Calculated properties

| Crystal | Symmetry | System | Theory | Remark | Result |
|---|---|---|---|---|---|
| monoclinic TiPt2Zn2 | C2/m, #12 | (1 0 0)-oriented surface, 9.2 Å slab | hybrid DFT (HSE06) | - | N(E) within ~0.2 eV of EF 0.493 states/eV per atom |
| tetragonal ScFe4Si2 | P42/mnm, #136 | (0 0 1)-oriented surface, 9.3 Å slab | DFT-LDA | - | N(E) within ~0.2 eV of EF 0.968 states/eV per atom; spin polarization near the Fermi level 6.33 %; largest single-site spin moment (m_max) 1.803 Bohr magnetons |
| hexagonal Mg3Y3CuGe2 | P-62m, #189 | - | hybrid DFT (HSE06) | doubtful | N(E) within ~0.2 eV of EF 0.173 states/eV per atom |
| orthorhombic AuCuZn2 | Pmmn, #59 | (1 0 0)-oriented surface, 8.8 Å slab | hybrid DFT (HSE06) | doubtful | N(E) within ~0.2 eV of EF 0.338 states/eV per atom |
| Hf2Co2Zn | Immm | (010) surface, 10.3 Å film | DFT (r2SCAN) | - | N(E) within ~0.2 eV of EF 0.762 states/eV per atom |
| Ag5Al | - | (11-20)-oriented film, ≈9-Å-thick layer, film plane {110} in the underlying cubic frame, outermost Ag exchanged for Au | DFT (r2SCAN) | doubtful | N(E) within ~0.2 eV of EF 0.340 states/eV per atom |
| tetragonal Zr2AuAg | I4/mmm, #139 | (1 0 0)-oriented surface, 6.3 Å slab | HISS | doubtful | N(E) within ~0.2 eV of EF 0.879 states/eV per atom |
| Hf5NbIn2 | I4/mmm | (100) surface, 4.3 Å film | DFT (PBEsol) | - | N(E) within ~0.2 eV of EF 1.100 states/eV per atom |
| tetragonal Ru4FeAl5 | P4/mmm, #123 | - | hybrid DFT (HSE06) | - | N(E) within ~0.2 eV of EF 0.394 states/eV per atom; spin polarization near the Fermi level -17.02 %; largest single-site spin moment (m_max) 2.540 Bohr magnetons |
| tetragonal CaPt2GeSi | P4/nmm, #129 | (1 0 0)-oriented surface, 10.6 Å slab | DFT (r2SCAN) | - | N(E) within ~0.2 eV of EF 0.371 states/eV per atom |
| tetragonal CaY8 | I4/mmm, #139 | (1 1 0)-oriented surface, 22.6 Å slab | DFT (r2SCAN) | - | N(E) within ~0.2 eV of EF 1.963 states/eV per atom |
| cubic TiMo2Al | F-43m, #216 | (1 1 0)-oriented surface, 6.6 Å slab | r2SCAN+rVV10 | - | N(E) within ~0.2 eV of EF 0.716 states/eV per atom |
| Ba8La | I4/mmm | (100) surface, 6.3 Å film | vdW-DF3-opt2 | - | N(E) within ~0.2 eV of EF 2.400 states/eV per atom |
| tetragonal Y2Pd2Au | P4/mbm, #127 | (1 0 0)-oriented surface, 14.8 Å slab | DFT-LDA | - | N(E) within ~0.2 eV of EF 0.634 states/eV per atom |
| orthorhombic Co6Ga5Al | Cmmm, #65 | (0 1 0)-oriented surface, 6.0 Å slab | hybrid DFT (HSE06) | - | N(E) within ~0.2 eV of EF 0.351 states/eV per atom |
| tetragonal BaMn2PAs | I4mm, #107 | (1 0 0)-oriented surface, 3.8 Å slab | DFT (PBEsol) | - | N(E) within ~0.2 eV of EF 0.580 states/eV per atom; spin polarization near the Fermi level -46.12 %; largest single-site spin moment (m_max) 2.943 Bohr magnetons |
| AuAg4In | - | (100)-oriented film, ~13 Å thick, indexed on the ordered crystal's axes | hybrid DFT (HSE06) | - | N(E) within ~0.2 eV of EF 0.237 states/eV per atom |
| orthorhombic Mg2Ag3In | Cmmm, #65 | (0 1 0)-oriented surface, 20.8 Å slab | DFT (PBEsol) | - | N(E) within ~0.2 eV of EF 0.289 states/eV per atom |
| LaCoGe2 | - | (001)-oriented film, roughly 8 angstroms thick | hybrid DFT (HSE06) | - | N(E) within ~0.2 eV of EF 0.505 states/eV per atom |
| orthorhombic SrZnGa2 | Cmcm, #63 | - | rev-vdW-DF2 | - | N(E) within ~0.2 eV of EF 0.361 states/eV per atom |
| tetragonal YbAu2 | I4/mmm, #139 | (1 1 0)-oriented surface, 12.9 Å slab | r2SCAN+D4 | doubtful | N(E) within ~0.2 eV of EF 0.258 states/eV per atom |
| orthorhombic MgY3Pd2CuAl2 | Amm2, #38 | - | DFT (PBEsol) | - | N(E) within ~0.2 eV of EF 0.633 states/eV per atom |
| IrNiCuAl | - | (110)-oriented film, thickness ~8 Å, Ga replacing the outermost Al atoms | hybrid DFT (HSE06) | - | N(E) within ~0.2 eV of EF 0.349 states/eV per atom |
| RbO2F2 | C2/m | (010) surface, 4.4 Å film | DFT (r2SCAN) | - | N(E) within ~0.2 eV of EF 0.976 states/eV per atom |
| tetragonal Nb2Co2In | P4/mbm, #127 | (1 0 0)-oriented surface, 10.5 Å slab | vdW-DF | - | N(E) within ~0.2 eV of EF 0.924 states/eV per atom |
| tetragonal Ti4IrCu | P4/mmm, #123 | (1 1 0)-oriented surface, 8.5 Å slab | DFT-LDA | - | N(E) within ~0.2 eV of EF 1.133 states/eV per atom |
| tetragonal FeCo5Ni2 | I4/mmm, #139 | (1 0 0)-oriented surface, 8.7 Å slab | DFT (PBEsol) | - | N(E) within ~0.2 eV of EF 1.259 states/eV per atom; spin polarization near the Fermi level -70.93 %; largest single-site spin moment (m_max) 2.870 Bohr magnetons |
| orthorhombic LaPdGa4 | Cmcm, #63 | (1 1 0)-oriented surface, 12.5 Å slab | BEEF-vdW | doubtful | N(E) within ~0.2 eV of EF 0.414 states/eV per atom |
| CaPd4P2 | P42/mnm | (001) surface, 9.2 Å film | HISS | - | N(E) within ~0.2 eV of EF 0.445 states/eV per atom |
| trigonal ZrNbCGe | P-3m1, #164 | - | DFT (r2SCAN) | - | N(E) within ~0.2 eV of EF 0.369 states/eV per atom |
| tetragonal TiPt2Cu | P4/mmm, #123 | - | DFT (r2SCAN) | - | N(E) within ~0.2 eV of EF 0.353 states/eV per atom; average Fermi velocity 5.442 10⁵ m/s |
| rhombohedral InSnSb | R3m, #160 | (11-20)-oriented surface, 4.2 Å slab | DFT (r2SCAN) | doubtful | N(E) within ~0.2 eV of EF 0.411 states/eV per atom |